First-principles data

tetragonal Mn2NiPd5 in I4/mmm by r²SCAN -> saturation magnetisation μ_0M_s 1.07 T, P(E_F) -60 %
Sc3Mg5 in Cmmm by r²SCAN -> saturation magnetisation μ_0M_s 0.008 T, P(E_F) 7 %